Computed values

| Crystal | Case | Theory | Remark | Binding energy (positive if bound) relative to interstitial H 5.5 Å into the amorphous InGa3Zn2O8 (Fermi level at the VBM of amorphous InGa3Zn2O8) [eV] | Binding energy (positive if bound) relative to interstitial H 5.5 Å into the amorphous InGa3Zn2O8 (Fermi level at mid-gap of amorphous InGa3Zn2O8) [eV] | Binding energy (positive if bound) relative to interstitial H 5.5 Å into the amorphous InGa3Zn2O8 (Fermi level at the CBM of amorphous InGa3Zn2O8) [eV] |
|---|---|---|---|---|---|---|
| V_O with added H near the a-Al2O3/a-InGa3Zn2O8 interface | 0.3 Å into the a-InGa3Zn2O8 from interface 1 | r2SCAN | one site in one model; includes a wider rearrangement of the stack; a lower structure may be missing; the passivant doesn't stay bonded at the defect; its depth differs with its charge; not checked against measurements | 0.01 | 0.01 | 0.01 |